Simulation summary

We ran r²SCAN on BiNa$_2$SbSe$_4$ (P2$_1$/c) and found that its theoretical density is 5.38 g cm⁻³ and its cohesive energy E$_c$ is 2.93 eV atom⁻¹.
When SnIn$_3$Cu$_2$ (R3m) is calculated with r²SCAN, the transport spin polarization (negative if minority spins dominate) is 0.00 %, the minimum directional plasma frequency is 7.56 eV, the largest principal plasma frequency is 7.60 eV, the product of bulk resistivity and electron mean free path is 10.4 10⁻¹⁶ Ω m², the minimum ρλ over the transport axes is 10.3 10⁻¹⁶ Ω m² and the worst-axis ρλ product is 10.6 10⁻¹⁶ Ω m².